compound, space group, system, theory, remark, maximum zone-center phonon frequency (no LO-TO splitting) [cm^-1]
TiAg2BeSe4, "I-4, No. 82", -, SevenNet-0 (machine-learned potential), without LO-TO splitting, 452
In3AlP3As, Amm2, +2.4% biaxial strain in the (010) plane, r2SCAN, without LO-TO splitting, 389
ZnNaSeH, "R-3m, No. 166", "(11-20) biaxial strain, ε = +0.75%", r2SCAN, without LO-TO splitting, 1666
CuZn3, "I4/mmm, No. 139", -, HSE06, without LO-TO splitting, 196
hexagonal FeInO3, -, at 9 gigapascals, PBEsol, not the ground state; doubtful; without LO-TO splitting, 721
ordered Zr0.5Ti0.5CoCuIn, "P-4m2, No. 115", -, MACE-MPA-0 (machine-learned potential), without LO-TO splitting, 221
ordered Hf2In0.5Al0.5, "P-6m2, No. 187", -, PBEsol, without LO-TO splitting, 278
Al3Cu3Rh2, "P-62m, No. 189", -, PBEsol, without LO-TO splitting, 391